DFT results

a-InGaZnO4 (cooling rate 270 K/ps), Ga atom (bonded to 5 O at 1.80 to 2.08 Å), pristine, quenched model 8 by LAK on r2SCAN geometries (remark: such values missed their lab check; a learned potential made the glass) → nuclear quadrupole coupling constant C_Q of ⁷¹Ga 16.2 MHz